Calculated properties

With rev-vdW-DF2, we obtain for TiMo3Se6Te2 [#8] a near-Fermi-level density of states (DOS, window half-width ≈ 0.4 eV) of 0.346 states/eV per atom.
Calculations on Nb2Re2S5Te3 [#156] ((0001) in-plane biaxial strain of -2%) with HSE06+D3(BJ) yield a near-Fermi-level density of states (DOS, window half-width ≈ 0.4 eV) of 0.518 states/eV per atom.
With TM, we obtain for KHCl2 [#11] a theoretical minimum direct band gap of 5.386 eV.
With r2SCAN+D3(BJ)-ATM, we obtain for C13H10N4O5 [#5] (1.5 GPa) (remark: doubtful) a hole effective mass (harmonic mean over directions) of 2.805 m_e.
With DFT-PBEsol, we obtain for Nb2Ru3Co [#166] an atomic volume of 14 Å³ per atom.
With DFT (LDA), we obtain for MnFe2Pt [#119] (remark: not the ground state; doubtful) a formation enthalpy of -0.1 eV atom⁻¹.
Calculations on C3I3N3 [#167] (1.5 GPa) with DD-r2SCANH yield a theoretical minimum direct band gap of 4.372 eV.
With r2SCAN+rVV10, we obtain for Sr2Ti2Sb2OF2 [#139] an atomic volume of 19 Å³ per atom.
With DFT (r2SCAN), we obtain for TiCoGe [#189] (remark: doubtful: two programs disagree under PBEsol) an Im(ñ) at 589 nm of 3.438.
Calculations on HfZrSi2 [P4/mmm] (+1% uniaxial strain along [100]) with SevenNet-l3i5 (machine-learned potential) yield a ΔE vs. the undeformed cell of 0.295 meV/atom and a longitudinal stress in uniaxial tension (+) or compression (−) of 0.488 GPa.
With optB88-vdW, we obtain for CsHg [P-1] an atomic volume of 49 Å³ per atom.
With rMGGAC, we obtain for AlAsSiS [P3m1] (-1% biaxial strain in the (0001) plane) an onset of the high-absorption region (α ≥ 10/μm) of 3.182 eV, an optical reflectivity at a wavelength of 589 nm of 22.64 %, a n at 589 nm of 2.815, an Im(ñ) at 589 nm of 0.000, a n at 193 nm of 2.087 and an Im(ñ) at 193 nm of 1.773.
With PET-OMat-S (machine-learned potential), we obtain for MnGe3SSe3 [#8] (remark: not the ground state; without LO-TO splitting) a maximum zone-center phonon frequency (no LO-TO splitting) of 242 cm⁻¹.
With MACE-MPA-0 (machine-learned potential), we obtain for YNiLi [Pmma] (remark: doubtful: it relaxed to a cell whose proportions differ from the given one's by over 8%) an atomic volume of 22 Å³ per atom.
Calculations on Cu5SnSi [#123] (-2% uniaxial strain parallel to [110]) with PET-OMat-S (machine-learned potential) yield a ΔE vs. the undeformed cell of 1.132 meV/atom and a longitudinal stress in uniaxial tension (+) or compression (−) of -1.391 GPa.
With DFT-PBEsol, we obtain for HfMo3C2N2 [#166] an atomic volume of 10 Å³ per atom.
Calculations on Ir2Ni [#63] with BLYP yield a near-Fermi-level density of states (DOS, window half-width ≈ 0.2 eV) of 1.184 states/eV per atom.
With DFT-PBEsol, we obtain for Li2HgSiSTe3 [#8] (remark: doubtful) an average electron effective mass of 0.19 m_e.
With rev-vdW-DF2, we obtain for Cu2MoSe4 [#121] (applied [100]–[001] shear of +3.6%) an optical transition energy (median) of 3.019 eV, a ΔE vs. the undeformed cell of 1.095 meV/atom and a stress in shear of 0.434 GPa.
With r2SCAN+SOC, we obtain for Ti3VC2P2 [#164] (remark: doubtful: it includes the strain energy of another functional's geometry) a formation enthalpy of -1.1 eV atom⁻¹.
With MACE-MPA-0 (machine-learned potential), we obtain for Nb3CrC3 [#160] an atomic volume of 12 Å³ per atom.
With vdW-DF-cx, we obtain for In4Al3As6Sb [#160] (remark: doubtful: it includes the strain energy of another functional's geometry) a formation enthalpy of -0.3 eV atom⁻¹.
With DFT (LDA), we obtain for CeFe2In3 [#191] (remark: doubtful: it includes the strain energy of another functional's geometry) a formation enthalpy of 0.1 eV atom⁻¹.
Calculations on cotunnite (PbCl2) [Pnma] (+2.25% shear strain between [010] and [100]) with DFT-PBEsol yield a lowest zone-center optical phonon frequency (negative if imaginary) of 23.82 cm⁻¹, a mean high-frequency relative permittivity of 5.197 and a long-wavelength index of refraction (isotropic average) of 2.280. As measured, unstrained PbCl2 (Pnma) has an electronic permittivity of 4.5 (square of refractive index). As measured, unstrained PbCl2 (cotunnite, Pnma) has a refractive index of 2.199 (at 589 nm).